First-principles data

Within optB88-vdW//rev-vdW-DF2, H2O2 adsorbed on Ir(111) precovered with 1.9 (MeCp) per nm² (1.61 nm² cell) (remark: the same calculation in rev-vdW-DF2 missed its lab check on clean surfaces) is found to have an adsorption energy (negative if bound) of -0.73 eV.

Within G0W0@ωB97X-D3(BJ)//ωB97X-D3(BJ), gaseous CrO2H(NMe2) (name: (dimethylamido)hydridodioxochromium) (remark: not checked against measurements) is found to have a binding energy of occupied level 1 (counted from the highest, with levels of like energy grouped) of 10.3 eV, a binding energy of occupied level 2 (counted from the highest, with levels of like energy grouped) of 11.1 eV, a binding energy of occupied level 3 (counted from the highest, with levels of like energy grouped) of 11.7 eV, a binding energy of occupied level 4 (counted from the highest, with levels of like energy grouped) of 12.1 eV, a binding energy of occupied level 5 (counted from the highest, with levels of like energy grouped) of 12.6 eV and a binding energy of occupied level 6 (counted from the highest, with levels of like energy grouped) of 13.1 eV.

Within ωB97M-V/C-PCM//B3LYP-D4, the H3PO4-assisted Si(NH2)3-NHSiH3 + H2O reaction (aqueous Si–N cleavage, silicon nitride cluster model) (3 additional explicit waters, etchant concentration 1 mol/L, associative mechanism, alternative to the lowest-energy path located) (remark: this method missed its lab check; ωB97M-V's Si-N barriers are far below those from measured etch rates) is found to have a Gibbs energy barrier at 25 °C (largest rise from the reactants or any minimum reached first) of 42.9 kJ/mol.

antimony substituting for Si at the coincidence-matched interface of Si-terminated CoSi2(111) and two sheets of graphene (most open Si site substituted, 1 solute/1.10 nm², supercell of 3:7 surface cells, relative rotation 10.9°, strain in graphene 0.1% and 0.1%) was studied in r2SCAN+rVV10 (remark: not checked against measurements; an idealized interface, with no sites tried inside the graphene), where its segregation energy from a substitutional site in bulk CoSi2 (negative if bound) equals -2.12 eV.

Within r2SCAN+rVV10, a loss peak (mostly the O-H stretch of hydrogen-bonded OH bonded to Ga and In; the higher in wavenumber of 2 such) in the infrared difference spectrum (after less before, reacting groups only, field normal to the surface, 20 cm-1 line width) of the step O-H* + O-SiH2(NEt2)* → (O)2SiH2* + HNEt2 (earlier: SiH2(NEt2)2 binds at O-H and loses NEt2 as HNEt2) on amorphous InGaZnO4 surface carrying 6.9 × 10¹⁴ OH/cm² (lateral cell size 1.2 nm²) (remark: not checked against measurements; one small patch, and a learned potential made the glass; the product may have lower forms) is found to have an infrared intensity lost (per cell, as that of one line of the same height) of 11 km/mol.

Within PBEsol at r2SCAN's lattice, Sn on C's site next to interstitial C in C in Fd-3m (charge -1, Cs symmetry, local vibrational mode: the 2nd highest of 5 found about its light atoms) (remark: the defect has a further local mode, which wasn't calculated) is found to have a harmonic wavenumber of 1628 cm-1.

an O vacancy with added NH near the interface of SiO2 on the polar faces of 4H-SiC (0.7 Å into the amorphous SiO2 from interface 2, the C face, (000-1), of 4H-SiC against SiO2) was studied in HSE (remark: one site in one model; not checked against measurements), where its binding energy (positive if bound) relative to a free NH radical (charge +1 before and after) equals 5.91 eV, its binding energy (positive if bound) relative to a free NH radical (charge 0 before and after) equals 4.90 eV, its binding energy (positive if bound) relative to a free NH radical (Fermi level at the VBM of 4H-SiC) equals 5.25 eV, its binding energy (positive if bound) relative to a free NH radical (Fermi level at mid-gap of 4H-SiC) equals 4.90 eV and its binding energy (positive if bound) relative to a free NH radical (Fermi level at the CBM of 4H-SiC) equals 4.90 eV.

Tc on Ti's site in rutile TiO2 in P42/mnm (charge +3) was studied in r²SCAN (remark: such values missed their lab check), where its initial-state O 1s binding-energy shift from the perfect crystal (mean over 4 atoms 1.8 Å from the defect's centre, the lower in value of 2 sorts there) equals 1.08 eV, its initial-state O 1s binding-energy shift from the perfect crystal (one atom 1.8 Å from the defect's centre, the higher in value of 2 sorts there) equals 1.22 eV, its initial-state O 1s binding-energy shift from the perfect crystal (one atom 2.1 Å from the defect's centre) equals 0.11 eV, its initial-state O 1s binding-energy shift from the perfect crystal (one atom 3.4 Å from the defect's centre, the lower in value of 2 sorts there) equals -0.10 eV, its initial-state O 1s binding-energy shift from the perfect crystal (mean over 2 atoms 3.4 Å from the defect's centre, the higher in value of 2 sorts there) equals 0.00 eV and its initial-state O 1s binding-energy shift from the perfect crystal (mean over 3 atoms 3.5 Å from the defect's centre) equals -0.09 eV.

the transformation of HCl plus Hf(OH)(OSiH3)3 into SiH3(OH) plus HfCl(OH)(OSiH3)2 under aqueous conditions (1 mol dm⁻³ in pure water, undissociated forms, no explicit solvent) was studied in r2SCAN-D4/SMD//B3LYP-D4 (remark: checked against only a few measurements), where its Gibbs energy of reaction at 25 °C equals -21.2 kJ/mol.

Within RPBE, manganese at the coincidence-lattice interface of molybdenum (110) with the nitrogen-terminated (111) face of TiN (0.98 nm² of interface per solute atom, surface cell ratio 14:13, relative rotation 0.8°, residual TiN strain 0.2% / -2.7%) (remark: the same calculation in r2SCAN missed its lab check; an idealized interface, with no sites tried inside the TiN; the fracture surfaces are metastable) is found to have a Rice-Wang change in the work of separation per solute atom (negative if embrittling) (solute on the Mo fracture surface) of -0.53 eV.

an isolated GaN(100) slab of 8 cation planes built from the B1 (Fm-3m) phase (2×2 surface unit cell, area 36 Å², H2O adsorbed on both sides, 3 on each) was studied in r2SCAN+rVV10 (remark: this method missed its lab check; it may have no barrier to the lower form; only metastable), where its surface energy (mean of both faces, relative to the crystal and free H2O at 0 K) equals -1.13 J/m2 and its energy change from the bare film (per H2O taken up, negative if favorable) equals -1.871 eV.

The step edge parallel to [010] between (100) terraces of cubic molybdenum (Mo) in Im-3m (vicinal model: unreconstructed (901), single-height steps, terrace width = 14.1 Å) was studied in RPBE on rescaled PBEsol geometries (remark: the same calculation in r2SCAN+rVV10 missed its lab check; not converged with the slab's thickness or the k-mesh), where its step formation energy per period equals -6 meV and its step formation energy per length equals -1.9 meV/Å.

An O atom (bonded to 2 In and 2 Ga; 3.81 Å from the defect) at interstitial H (charge -1; as a hydroxyl; nearest metals Ga at 2.4 Å, In at 2.8 Å, Ga at 2.9 Å, Ga at 3.1 Å and Ga at 3.4 Å) in a-InGaO (In:Ga = 1:2) was studied in r²SCAN (remark: such values missed their lab check; a learned potential made the glass; metals trap two of the electrons, and in HSE06 such forms are almost never as stable as charge +1), where its quadrupole coupling C_Q of ¹⁷O equals -2.09 MHz and its field-gradient asymmetry η equals 0.21.

Al on Si's site next to a vacancy of N in beta-Si3N4 in P63/m (on the N site with 3 Si neighbours at a mean 1.74 Å, net spin 1 μB at charge -1 and 0 μB at charge -2) was studied in HSE (remark: the pair isn't bound at some charges; such values missed their lab check), where its emission width at 0 K (electron capture at charge -1) equals 0.58 eV and its emission width at 0 K (hole capture at charge -2) equals 0.58 eV.

Mercury on the silicon site in zinc-blende Si0.5Ge0.5 (an ordered alloy, charge -1, spin 1/2, about Cs symmetry, nucleus: Si with 4 Ge at 2.39 to 2.41 Å, 6.15 Å from the atom with the most spin, mean of 2 alike) was studied in r2SCAN on HSE06 geometries (remark: sensitive to the k-mesh; the isotropic part lacks core polarization), where its isotropic ²⁹Si hyperfine coupling a equals -16.0 MHz and its axial ²⁹Si hyperfine coupling b (A∥ = a + 2b) equals -3.81 MHz.

The band of the Si-O stretch of OH bonded to Si (mixed with the bend of OH bonded to Si; motion of the slab's own bonds; 8 modes per cell) at the reacting site before the step O-H* + HfBr4 → O-HfBr3* + HBr on Q³ α-cristobalite SiO2(101) surface (4.9 SiOH nm⁻²) (lateral cell size 1.6 nm²) was studied in GGA-PBEsol (remark: not checked against measurements), where its infrared intensity (per cell, field normal to the surface) equals 510 km/mol.

Mg on Si's site near Si on Co's site in cubic cobalt disilicide (CoSi2) in Fm-3m was studied in LAK + defect scattering theory (remark: not checked against measurements), where its residual resistivity in the dilute limit equals 9.68 μΩ cm per at.%.

An O atom (bonded to 4 Zn at 1.96 to 2.03 Å) in amorphous Ga-Zn oxide (Ga:Zn = 1:5) (defect-free, quenched sample 5) was studied in LAK on r2SCAN geometries (remark: such values missed their lab check; a learned potential made the glass), where its quadrupole coupling C_Q of ¹⁷O equals -1.69 MHz.

Within TASK, O vacancy with 2 added F atoms near the amorphous HfO2/amorphous SiO2 interface (distance from interface 1 into the amorphous HfO2: 2.0 Å) (remark: one site in one model; a metastable level in HSE06; the glass itself may hold the carrier; involves a charge at which the stack's own anions bond to each other; the same calculation in HSE06 missed its lab check) is found to have a transition level above valence band of amorphous HfO2 (+2/+1) of 0.60 eV.

the gas-phase dissociative ionization e⁻ + BMe2(tBu) → BMe2 + tBu⁺ + 2 e⁻ was studied in r2SCAN-D4//ωB97X-D3(BJ) (remark: not checked against measurements), where its thermochemical threshold energy at 0 K equals 10.31 eV.

Within r2SCAN+rVV10, a surface As atom (bonded to 2 Ga, and to O of the adsorbate; 1.2 Å above the adsorbate-free surface's top heavy atom) beside intact adsorbed O2 on bare GaAs(110) (coverage 0.74 per nm²) (remark: a bond of the surface opens) is found to have a shortest bond length As-Ga of 2.50 Å, a longest bond length As-Ga of 2.52 Å and a bond length As-O (to the adsorbate) of 1.87 Å.

Within r²SCAN, an O atom (bonded to 2 In and 2 Zn; 3.76 Å from the defect) at an O vacancy (charge +2; the missing O was bonded to 1 In and 2 Zn; nearest metals Zn at 2.0 Å, Zn at 2.1 Å, In at 2.2 Å, Zn at 3.4 Å and Zn at 3.6 Å) in a-InZnO (In:Zn = 1:1) (remark: not checked against measurements; a learned potential made the glass; without the cell's charged background, about 0.2 eV higher per unit of positive charge; with the core hole its sign may differ) is found to have an initial-state O 1s binding-energy shift (relative to its element's mean in the defect-free film) of 0.32 eV and an initial-state O 1s binding-energy shift (relative to the same atom without the defect) of 0.22 eV.

A surface Hf atom (bonded to 4 F and O, and to 2 N of the adsorbate; 0.4 Å above the adsorbate-free surface's top heavy atom) beside intact adsorbed Ta(NMe2)5 on fluorinated monoclinic HfO2(-111), with 18.3 F per nm² (coverage 0.76 per nm²) was studied in r2SCAN ΔSCF on r2SCAN+rVV10 geometries (remark: its lab check passed, but had no case like this; the surface is metastable, as it has a lower form; its calibration, in a metal, may not carry over; a bond of the surface opens; less sure for a transition metal in a compound), where its core-level Hf 4f7/2 binding energy (from the vacuum level of the adsorbate-free surface, calibrated to one measured line) equals 24.55 eV.

the acid hydrolysis of the Si–C bond in SiF3-CH2Si(OH)3 (a cluster model of SiC or SiCO) by H3O⁺ in aqueous solution (3 extra explicit H2O, [etchant] = 1 M, associative pathway) was studied in r2SCAN-D4/SMD//B3LYP-D4 (remark: this method missed its lab check; the change with temperature is unreliable; probably too high, as the hydronium must stay beside the bond), where its log10 of the Eyring rate per bond in s⁻¹ (80 °C, 1 mol/L of etchant) equals -13.2 and its log10 of the Eyring rate per bond in s⁻¹ (160 °C, 1 mol/L of etchant) equals -10.5.